Computed values

## Ag₆Re₂O₈TeSe [#4]
r²SCAN results
volume: 19.7 Å³ per atom